Computed values

formula; space group; system; functional; remark; result
a-In-Ga-O (cation ratio In:Ga = 1:1); -; "In atom (bonded to 5 O; 2.87 Å from the defect) at an O vacancy (charge 0; the missing O was bonded to 2 In and 2 Ga; nearest metals In at 2.0 Å, Ga at 2.0 Å, Ga at 2.4 Å, In at 2.9 Å and In at 3.4 Å)"; HSE06 on r2SCAN geometries; "such values missed their lab check, which had only other elements; a learned potential made the glass; the sign means little, as η is near 1"; ¹¹⁵In nuclear quadrupole coupling constant (C_Q) 233 MHz
reaction Rh(acac)(cod)* → Rh(cyclo[CH2CH2CHCHCH2CHCHCH])(acac)* + H* on Rh(111) precovered with 11.4 Al per nm²; -; 1.57 nm² cell, acac: acetylacetonate, cod: 1,5-cyclooctadiene; harmonic transition-state theory on optB88-vdW//rev-vdW-DF2; "the same calculation in rev-vdW-DF2 missed its lab check on clean surfaces' barriers; the layer has a lower arrangement that the search missed; the search may have missed a lower arrangement of the layer; may be too fast, as any rise to the separated fragments isn't counted"; log10 of the reaction probability per incident gas molecule at 300 °C 0.0
a-In-Ga-O (cation ratio In:Ga = 1:2); -; "Ga atom (bonded to 4 O; to 5 O without the defect; 3.70 Å from the defect) at interstitial H (charge +1; as a hydroxyl; nearest metals Ga at 2.4 Å, In at 2.6 Å, In at 2.7 Å, In at 2.9 Å and Ga at 3.1 Å)"; LAK on r2SCAN geometries; "such values missed their lab check; a learned potential made the glass"; ⁷¹Ga QCC (C_Q) -12.9 MHz
rhombohedral lanthanum aluminate; R3̄c, rhombohedral; N substituting for O, net spin 1 μB at charge +2 and 2 μB at charge +1, in a metastable form at charge +1; r2SCAN; "one charge is never the lowest (negative U); a lower electronic state was found"; "configuration-coordinate difference ΔQ between the q = +2 and q = +1 equilibrium geometries 4.32 amu^½ Å; max. atomic displacement, +2/+1 0.38 Å"
adsorbed PF₂ on the Mo–Si-terminated t-MoSi₂(110) surface (t = tetragonal); -; -; RPBE//rev-vdW-DF2; "the same calculation in rev-vdW-DF2 missed its lab check; some starts fell apart, so it may be short-lived"; reaction energy to form it from the gases HF, PH₃ and H₂ -1.06 eV
one Zn atom filling a monovacancy 4.4 Å beneath the Ru(101̄1) surface; -; -; BEEF-vdW on rescaled rev-vdW-DF2 geometries; the same calculation in rev-vdW-DF2 missed its lab check on pure metals; Zn_Ru defect formation energy with chemical potentials from solid Zn and solid Ru 0.43 eV
bare AlN(10-10); -; "C atom (in C12H10Co2O6; bonded to O, C and 2 Co) of reacted dicobalt hexacarbonyl tert-butylacetylene (rearranged), coverage 0.59 per nm²"; HSE06 ΔSCF on r2SCAN+rVV10 geometries; "not checked against measurements; other products may be lower; less sure, as electrons probably drifted into a level that the hole pulls down"; core-level C 1s binding-energy shift (relative to C bonded to O and Co in gaseous CCTBA, a mean over 6 such atoms) -2.42 eV
germanium; -; Co on a lattice site, neutral, 1 unpaired electron, 1e20 defects/cm³; r2SCAN + T-matrix and Boltzmann transport; "this method missed its lab check; leaves out scattering by the defect's spin or reorientation"; "average defect scattering rate of 0.5 THz phonons from the force-constant difference alone 0.14 ns⁻¹; average defect scattering rate of 1 THz phonons from the force-constant difference alone 2.9 ns⁻¹; average defect scattering rate of 1.5 THz phonons from the force-constant difference alone 36 ns⁻¹; average defect scattering rate of 2 THz phonons from the force-constant difference alone 63 ns⁻¹; average defect scattering rate of 3 THz phonons from the force-constant difference alone 58 ns⁻¹; average defect scattering rate of 4 THz phonons from the force-constant difference alone 17 ns⁻¹"
Si₃H₈* → SiH₃SiH₂SiH₂* + H* on Ru/Si-terminated CsCl-type RuSi(110) with 7.2 Cl/nm² preadsorbed; -; 0.97 nm² cell; r2SCAN+rVV10//rev-vdW-DF2; "the same calculation in rev-vdW-DF2 missed its lab check on clean surfaces' barriers; the surface itself rearranges; the layer rearranges into a higher form than its reference, and a lower one may exist; it may split as it lands; the barrier may be too high, as the path starts above the reactants' lowest state; the saddle has no imaginary mode on a rigid slab; the saddle is mainly another motion than the bond's breaking"; activation energy (Ea) relative to the adsorbed reactant state 1.17 eV
bare C54-TiSi2(001); -; N atom (bonded to C and W, and to Ti of the surface) of intact adsorbed W(NtBu)2(NMe2)2, coverage 0.64 per nm²; PBEsol ΔSCF on r2SCAN+rVV10 geometries; "not checked against measurements; the thin slab distorts; the surface is metastable, as it has a lower form; partly dissociated, with a bond stretched by over 18%; a bond of the surface opens"; core-level N 1s binding-energy shift (relative to N bonded to C and W in gaseous W(NtBu)2(NMe2)2, after adding the adsorbate-free surface's work function) -1.78 eV
β-silicon nitride; P6₃/m, hexagonal; complex of Hf substituting for Si and B substituting for Si, charge -1; r2SCAN; such values missed their lab check; "initial-state N 1s core-level shift ΔEB with respect to the perfect crystal for the atom at 3.2 Å from the defect centre -0.85 eV; initial-state Si 2p core-level binding-energy shift relative to the perfect crystal, averaged over 2 atoms 3.4 Å from the defect center -0.67 eV; initial-state N 1s core-level shift ΔEB with respect to the perfect crystal for the atom at 3.6 Å from the defect centre -0.81 eV; initial-state Si 2p core-level binding-energy shift relative to the perfect crystal, averaged over 2 atoms 4.2 Å from the defect center -0.61 eV"
sphalerite-structure Al₀.₇₅Sc₀.₂₅N:(Zn,Si) with 4.17 at.% Zn and 4.17 at.% Si relative to all cations; -; stress-free, one quasi-random Al32Sc12Si2Zn2N48 cell; r2SCAN+rVV10; not checked against measurements; a-axis length 4.489 Å
interstitial O near the interface of amorphous HfO2 on amorphous InGa3Zn2O8; -; 6.3 Å into the amorphous InGa3Zn2O8 from interface 1, bonded to 1 Ga + 1 O at charge +1, bonded to 1 Ga + 1 In + 2 Zn at charge -2; HISS; "one site in one model; includes a wider rearrangement of the stack; the defect moves or rebonds away from this site; not converged with the cell's size; its depth differs with its charge; the same calculation in HSE06 missed its lab check"; "effective electron correlation energy, U_eff, of the defect in charge state 0 1.93 eV; effective electron correlation energy, U_eff, of the defect in charge state -1 -1.74 eV"
magnesium oxide; -; complex of Sc substituting for Mg and Ga substituting for Mg, charge +1, spin 1/2, about C2v symmetry, nucleus: Mg with 6 O at 2.07 to 2.11 Å, 4.24 Å from the atom with the most spin, mean of 2 alike; HSE06; "this charge is never the stable one; the isotropic part lacks core polarization"; "²⁵Mg isotropic hyperfine coupling constant -6.15 MHz; b(²⁵Mg) = (A∥ − a)/2 -0.33 MHz"
rutile germanium dioxide; P4₂/mnm, tetragonal; Fe substituting for Ge, in its lowest form at each charge; HSE06; "the supercell may bias an open shell's anisotropy; not checked against measurements"; "ΔEf (q = +1, EF = E_VBM) at a hydrostatic volume change ΔV/V0 = -1.5% -13 meV; ΔEf (q = +1, EF = E_VBM) at a hydrostatic volume change ΔV/V0 = +1.5% 8 meV; E_form(ε_biax = -2%) − E_form(ε_biax = 0), (001) plane, q = +1, EF = EV -25 meV; E_form(ε_biax = +2%) − E_form(ε_biax = 0), (001) plane, q = +1, EF = EV -31 meV; formation energy relative to the unstrained crystal at -1% strain under [100] uniaxial stress, charge +1, Fermi energy at the valence band edge -8 meV; formation energy relative to the unstrained crystal at +1% strain under [100] uniaxial stress, charge +1, Fermi energy at the valence band edge -8 meV"
clean Y₂O₃(111) surface of the bixbyite phase; -; ligand transfer O* + SiF4 → O-SiF3* + F*, which hands F to a top Y atom (originally bonded to 5 O), 1.94 nm² cell; r2SCAN+rVV10; "not checked against measurements; the ligand ends on another atom"; reaction energy referenced to the separated reactants -2.87 eV
2H-WSe₂:Mn (P63/mmc, [Mn] = 6.7×10²⁰ cm⁻³, 4.17% of W sites); -; bulk layered crystal, periodic array of neutral dopants, at the undoped r2SCAN+rVV10 lattice, site symmetry mm2, no spin-orbit coupling; LAK on r2SCAN+rVV10 geometries; "not checked against measurements; another form is close in energy, and other methods may prefer it; the valence band edge is ill-defined"; "energy of the lowest majority-spin VBM-derived level relative to the undoped VBM -0.217 eV; spectral weight of the lowest component of the split valence band maximum in the majority-spin channel 57 %; dopant-induced shift ΔE of the second-lowest sublevel of the majority-spin valence-band edge 0.222 eV; VBM spectral weight in the second lowest of its split levels (majority spin) 25 %; doping shift of level 3 (counted upward in energy) of the split VBM, majority spin 0.680 eV; spectral weight of the third-lowest VBM-derived level (majority spin) 13 %"
breaking of the Ge-Si bond in a cluster model of SiGe, Ge(SiH₃)₂F-SiH₃, on reaction with OH⁻ in the aqueous phase; -; 3 further explicit waters, etchant at 1 mol/L, associative path; LC-ωPBE-D3(BJ)/SMD//B3LYP-D4; "this method missed its lab check; ωB97M-V's barriers for Ge and SiGe are far above those from measured etch rates"; "Δ‡G at 25 °C (greatest increase from the reactants or any preceding local minimum) 122.3 kJ mol⁻¹; lg(k/s⁻¹) per bond from Eyring theory at 25 °C and c(etchant) = 1 mol/L -8.6"
low quartz (silica); -; complex of an O vacancy and S substituting for O, charge -1, spin 1/2, about C1 symmetry, nucleus: S with 2 Si at 2.07 to 2.15 Å, part of the defect, 2.15 Å from the atom with the most spin; PBEsol on HSE06 geometries; a lower, rearranged state exists; "³³S quadrupolar coupling constant CQ -19.9 MHz; spin density integrated over the atom's Voronoi cell 0.035 electrons"
elementary step CH₃C(CH₂)N* + * → CH₂C(CH₂)N* + H* on NiAl(100) with Al termination; -; -; harmonic transition-state theory on rev-vdW-DF2; this method missed its lab check on barriers; "log10 of the rate constant of the forward reaction in s⁻¹ at 200 °C 4.8; log10 of the rate constant of the forward reaction in s⁻¹ at 300 °C 6.1; log10 of the rate constant of the forward reaction in s⁻¹ at 400 °C 7.1; log10 kb (s⁻¹ per site, unit coverages) at 300 °C -2.5"
amorphous In-Ga oxide (In:Ga = 1:5); -; "Ga atom (bonded to 5 O; 3.77 Å from the defect) at an O vacancy holding two H (charge +2; as one H on metal and a hydroxyl; the missing O was bonded to 1 In and 2 Ga; nearest metals Ga at 1.8 Å, Ga at 1.9 Å, In at 2.3 Å, Ga at 3.1 Å and Ga at 3.3 Å)"; r2SCAN; "such values missed their lab check; a learned potential made the glass"; "⁷¹Ga QCC (C_Q) -12.1 MHz; asymmetry parameter of the nuclear quadrupole interaction 0.07"
gaseous GeF2Br2; -; name: dibromodifluorogermane; binary-encounter-Bethe (BEB) theory on G0W0 levels//ωB97X-D3(BJ); not checked against measurements; "total electron ionization cross section at 100 eV 12.1 Å²; total electron ionization cross section at 200 eV 9.74 Å²; total electron ionization cross section at 500 eV 5.82 Å²; total electron ionization cross section at 1000 eV 3.55 Å²"
single Ta adatom at a densely packed step edge of Cu(100); -; -; transition-state theory on RPBE with r2SCAN+rVV10's prefactor; "the same calculation in r2SCAN+rVV10 missed its lab check on barriers; the adatom is metastable, as it's lower once it enters or rearranges the surface; functionals disagree on its spin"; "hopping rate per path for step descent at 25 °C 4.5e-11 s⁻¹; hopping rate per path for step descent at 100 °C 1.8e-06 s⁻¹; hopping rate per path for step descent at 250 °C 0.32 s⁻¹; hopping rate per path for step descent at 400 °C 260 s⁻¹"
initially bare Mo(100), after adsorbing 15.2 Br per nm²; -; removal of one surface atom as MoBr5(g), 0.79 nm² cell; RPBE//r2SCAN+rVV10; "not checked against measurements; a rebuilt layer, which a real surface needn't reach; an upper bound; its electronic state is in doubt; r2SCAN+rVV10's magnetism here may be an artefact"; removal energy at the easiest site found, with any ligands taken from the surface -0.44 eV